When the (11-20) surface of Mn2Co2SiGe (P-6m2) (7.9 Å film) is calculated with DFT-r2SCAN (remark: doubtful: it includes the strain energy of another functional's geometry), the surface energy per unit area is 1.63 J/m^2.
We ran HISS on the (10-10) surface of Pt₂Pd₇ (#189) (film thickness 19.7 Å) (remark: doubtful: it includes the strain energy of another functional's geometry) and found that its surface energy per unit area is 1.39 J/m^2.
When the (010) surface of Mg₅VO₆ (#12) (film thickness 4.5 Å) is calculated with r2SCAN+D3(BJ)-ATM (remark: doubtful: it includes the strain energy of another functional's geometry), the surface energy per unit area is 2.51 J/m^2.
When the (110) surface of Hf₄NbC₂N₃ (#107) (film thickness 9.0 Å) is calculated with r2SCAN+SOC (remark: doubtful: it includes the strain energy of another functional's geometry), the surface energy per unit area is 1.61 J/m^2.